DFT results

[BLYP+D3] stannite-type copper cadmium tin selenide: softest optical mode frequency at q = 0 (negative if unstable) = 48.52 cm-1
[DFT-PBEsol] CSi₃ (P6̄m2, No. 187), +0.75% biaxial strain parallel to (0001): softest optical mode frequency at q = 0 (negative if unstable) = 70.67 cm-1
[BLYP] BaPtGa (P-6m2): softest optical mode frequency at q = 0 (negative if unstable) = 52.39 cm-1
[MACE-MPA-0 (machine-learned potential)] AuCuRb₂C₄ (Pmmm, No. 47), under 0.5 GPa: softest optical mode frequency at q = 0 (negative if unstable) = 34.05 cm-1
[PET-MAD-S 1.6 (machine-learned potential)] Ga₄N₃Sb (P3m1, No. 156): softest optical mode frequency at q = 0 (negative if unstable) = 41.32 cm-1
[PET-OMat-S (machine-learned potential)] CuNi₂Nb (P4/mmm, No. 123): softest optical mode frequency at q = 0 (negative if unstable) = -109.3 cm-1
[DFT-r2SCAN] SnCdCu₂S₂Se₂ (Fmm2, No. 42): softest optical mode frequency at q = 0 (negative if unstable) = 52.35 cm-1
[DFT-r2SCAN] Ni₂PdCo (R3m, No. 160), +2.4% biaxial strain parallel to (0001), zero out-of-plane strain: softest optical mode frequency at q = 0 (negative if unstable) = 70.15 cm-1